glassy InGaZnO4, O atom (bonded to 2 In and 1 Ga; 3.87 Å from the defect) at an O vacancy (charge 0; the missing O was bonded to 2 In and 1 Ga; nearest metals In at 1.9 Å, In at 1.9 Å, Ga at 3.0 Å, In at 3.1 Å and Ga at 3.5 Å)
functional: HSE06 on r2SCAN geometries
remark: such values missed their lab check; a learned potential made the glass
¹⁷O C_Q: 5.05 MHz